We ran r2SCAN meta-GGA on the C_i–Cl_Mo defect pair in Mo (#229) (supercell with 108 lattice sites) (remark: not checked against measurements; the interaction reaches far, so further shells and periodic images may matter; only an order of magnitude, with no vibrational entropy) and found that its equilibrium log₁₀[c_pair/(c1 c2)] in dilute solution at 100 °C (c1 and c2 for unpaired atoms, all concentrations per host atom) is 11.7 and its equilibrium log₁₀[c_pair/(c1 c2)] in dilute solution at 400 °C (c1 and c2 for unpaired atoms, all concentrations per host atom) is 6.3.

When the Cu-O pair (Cu on Rh's site and interstitial O) in Rh (Fm-3m) (108-site supercell) is calculated with r2SCAN meta-GGA (remark: not checked against measurements; only an order of magnitude, with no vibrational entropy), the equilibrium log₁₀[c_pair/(c1 c2)] in dilute solution at 100 °C (c1 and c2 for unpaired atoms, all concentrations per host atom) is 5.2 and the equilibrium log₁₀[c_pair/(c1 c2)] in dilute solution at 400 °C (c1 and c2 for unpaired atoms, all concentrations per host atom) is 3.2.